otherwise H-covered InN(0001), reaction NH3(g) + CH3* → NH2* + CH4(g) (exchange with a surface group; the molecule's H atom bonds to the surface group's C atom, and the rest of the molecule stays on the surface) at a surface In atom, H on three top atoms in four, a neighbouring In bears H, 1.30 nm² cell by r2SCAN+rVV10 -> ZPE correction to the activation barrier, relative to the adsorbed state -0.16 eV, ZPE correction to the transition state energy, referenced to the separated reactants -0.04 eV, change in the pre-reaction adsorption energy on including ZPE 0.12 eV, ZPE contribution to the overall reaction energy, with reactants and products both at infinite separation 0.04 eV
hydroxylated α-cristobalite SiO2(101) with 4.9 single silanols per nm², reaction O-SiH2I* + O3 → O-SiHI(OOOH)* (oxidant's insertion; following O-H* + SiH2I2 → O-SiH2I* + HI; the grafted Si is bonded to one O of the surface), 1.63 nm² cell by r2SCAN+rVV10 -> ZPE correction to the activation barrier, relative to the adsorbed state -0.11 eV, ZPE correction to the transition state energy, referenced to the separated reactants -0.06 eV, change in the pre-reaction adsorption energy on including ZPE 0.04 eV, ZPE correction to the reaction energy, separated reactants → product 0.19 eV
Nb(110) with a terrace Cl density of 3.3 per nm², etch step *NbOCl2 + *Cl → NbOCl3(g) (the Nb is an adatom, and takes Cl from the terrace), 1.23 nm² cell by r2SCAN+rVV10 (remark: the saddle may be that of another motion) -> ΔZPE from the path's initial state to the transition state -0.01 eV
otherwise H-covered 4H-SiC(0001) with bilayer steps, reaction C2H4(g) → C2H4* (addition to dangling bonds; one C atom bonds to the bare site) at a bare C atom at a step's edge, a neighbouring C bears H, 2.62 nm² cell by r2SCAN+rVV10 -> ZPE correction to the activation barrier, relative to the adsorbed state 0.00 eV, ZPE correction to the transition state energy, referenced to the separated reactants 0.04 eV, change in the pre-reaction adsorption energy on including ZPE 0.03 eV, ZPE correction to the reaction energy, separated reactants → product 0.07 eV
Si0.5Ge0.5(100)-(2×1), with one H on each dimer atom, etch step (*Si)2(*SiH)Ge(OH) + H2O(g) + H2O(g) → (*Si)(*SiH)Ge(OH)2 + *SiH + H2O(g) (H2O breaking the Ge-Si back bond, with a second H2O as the proton's relay), at the Ge that starts bonded to O at 1.81, Si at 2.40, Si at 2.41 and Si at 2.46 Å, whose 2.41 Å bond breaks, 1.22 nm² cell by r2SCAN+rVV10 (remark: one random arrangement of the alloy) -> zero-point energy correction to the barrier relative to the adsorbed reactant -0.17 eV, zero-point energy correction to the TS energy with respect to the isolated reactants 0.03 eV, E_coads(with ZPE) − E_coads(without ZPE) for both molecules before reaction 0.20 eV, zero-point vibrational energy (ZPVE) correction to the reaction energy, with reactants and products at infinite separation 0.00 eV
stepped Si(001)-(2×1) with nonrebonded SB steps, H-terminated except at the reaction site, reaction GeH4(g) → GeH3* + H* (dissociative adsorption) at two neighbouring atoms of a step's edge (bare Si and bare Si), 4.73 nm² cell by r2SCAN+rVV10 -> ZPE correction to the activation barrier, relative to the adsorbed state -0.03 eV, ZPE correction to the transition state energy, referenced to the separated reactants -0.01 eV, change in the pre-reaction adsorption energy on including ZPE 0.02 eV, ZPE correction to the reaction energy, separated reactants → product 0.06 eV
clean (110) surface of InAs, reaction Ga(CH3)3(g) → Ga(CH3)2* + CH3* (dissociative adsorption; Ga(CH3)2 goes to the As atom and CH3 to the In atom) at two bonded surface atoms (bare In and bare As), 1.57 nm² cell by r2SCAN+rVV10 -> ZPE correction to the activation barrier, relative to the adsorbed state 0.00 eV, ZPE correction to the transition state energy, referenced to the separated reactants 0.05 eV, change in the pre-reaction adsorption energy on including ZPE 0.05 eV, ZPE correction to the reaction energy, separated reactants → product 0.04 eV
bare Ge(100)-p(2×2) buckled-dimer surface, etch step CH3F(g) → CH3 (on 1 Ge) + F (on 1 Ge) (CH3F breaking its C-F bond), 1.28 nm² cell by r2SCAN+rVV10 -> ZPE correction to the activation energy from the adsorbed state -0.06 eV, ZPE correction to the transition-state energy (vs. separated reactants) -0.02 eV, ZPE contribution to the adsorption energy of the unreacted adsorbed state 0.04 eV, ZPE correction to the reaction energy (separated reactants → product) -0.02 eV